DFT results

According to harmonic transition-state theory on RPBE//rev-vdW-DF2, the reaction Ru(C2H5)Cp(CO)2* → Ru(C2H4)Cp(CO)2* + H* on Ru(10-11) (remark: the barrier may be far too high, as the path may not begin at the reactant's lowest pose) has a 200 °C forward rate constant, log10(k/s⁻¹) of 4.6, a 300 °C forward rate constant, log10(k/s⁻¹) of 6.1 and a 400 °C forward rate constant, log10(k/s⁻¹) of 7.1. According to harmonic transition-state theory on optB88-vdW//rev-vdW-DF2, the reaction N2H4* → NH2NH* + H* on Rh(211) precovered with 2.8 CH2CHCH2 per nm² (1.07 nm² cell) (remark: the same calculation in rev-vdW-DF2 missed its lab check on clean surfaces' barriers) has a 200 °C forward rate constant, log10(k/s⁻¹) of 7.1, a 300 °C forward rate constant, log10(k/s⁻¹) of 8.1 and a 400 °C forward rate constant, log10(k/s⁻¹) of 8.9.